Calculated properties

crystal, symmetry, case, theory, electron affinity [eV]
Sr3BeN2O, P4/mmm, "(110) surface, 13.2 Å film", GGA-PBEsol, 1.93
Cd2S2TeZn (010) surface, Imm2, 4.2 Å thick layer, r²SCAN, 3.42
As2K5Rb (11-20) surface, P3m1, 8.7 Å thick layer, HSEsol, 2.08
CsPdTe (010) surface, C2/m, 4.6 Å thick layer, r²SCAN, 2.91
BaNb2O8Sn (100) surface, C2/m, 4.5 Å thick layer, r2SCAN+rVV10, 4.08
CuPt-ordered GaInSb2 (11-20) surface, -, 8.9 Å thick layer, GGA-PBEsol, 3.98
CoH6LiNa2 (11-20) surface, P-3m1, 7.5 Å thick layer, DFT-LDA, 3.06
AsBi3Se3 (010) surface, P21/m, 10.5 Å thick layer, HSE12s, 4.60
CdHg4SSe4 (010) surface, Imm2, 8.6 Å thick layer, optB88-vdW, 4.77
Al5P3As2, Cm, "(010) surface, 3.9 Å film", WC, 3.61
Al4NP3 (11-20) surface, R3m, 7.4 Å thick layer, optB88-vdW, 4.10
H6K2Mn (110) surface, Fm-3m, 11.4 Å thick layer, r²SCAN, 2.81